First-principles data

clean Rh(111) surface, surface Rh atom (bonded to 9 Rh, and to C of the adsorbate; level with the adsorbate-free surface's top heavy atom; one of 3 alike) beside reacted AlMe2(OiPr) (split into C4H10AlO (on Rh) and CH3 (on Rh)), surface concentration Γ = 1.01 nm⁻²
functional: RPBE ΔSCF on r2SCAN+rVV10 geometries
remark: its lab check passed, but had no case like this; other products may be lower
core-level Rh 3d5/2 binding energy (from the Fermi level, calibrated to one measured line): 306.96 eV
core-level Rh 3d5/2 binding-energy shift (relative to the substrate's own line): -0.26 eV